DFT results

TaCoSi (F4̄3m) by PBEsol → bulk modulus 221 GPa
Ta₃V₇FeAl (P3m1) by AM05 (remark: doubtful: it includes the strain energy of another functional's geometry) → energy of formation -0.13 eV/atom
La₂NiSb (Pnma) by r2SCAN → longest distance from La to its first shell of neighbours 2.999 Å
Sc5GaTe4 (I4/m), at 0.5 GPa by r2SCAN → volume 24.7 Å³/atom
Zr₂V₂B₃ (C2/m), biaxial ε∥ = +2%, (010) plane by r2SCAN → density of states within about 0.2 eV of the Fermi level 0.635 states/eV per atom, energy relative to the unstrained cell 8.825 meV/atom, mean in-plane stress, positive in tension 5.013 GPa
NbVS₅ (P4/nmm) by r2SCAN → volume 25.1 Å³/atom
Ag₂SnSe₃ (Cmc2₁), biaxial ε∥ = -1.5%, (001) plane by r2SCAN → lattice constant a 12.60 Å, lattice constant b 7.332 Å, lattice constant c 7.135 Å, density 5.758 g/cm³, mean distance to the nearest neighbour 2.556 Å, shortest distance from Ag to its first shell of neighbours 2.608 Å; vs observed: Ag2SnSe3 (cubic): density 7.02 g/cm³ (synthesized at 6.5 GPa and 1000 C)
Zr4S4Se3Te (P3m1) by r2SCAN+D3(BJ) → density of states within about 0.4 eV of the Fermi level 0.217 states/eV per atom
CeNi₂In (Fm3̄m) by AM05 → energy of formation -0.30 eV/atom
Fe₂Co₂Ni₅Au₃ (Cm) by PBEsol → net moment 1.00 μB/atom
BaMgAsF (P4/nmm) by PBEsol+D3(BJ) (remark: doubtful: it includes the strain energy of another functional's geometry) → energy of formation -2.10 eV/atom
Ga₅H₉ (I4mm), at p = 0.5 GPa by HSE06+D3 (remark: doubtful: two programs disagree under rev-vdW-DF2) → lattice constant c 6.042 Å, change in volume -8.097 %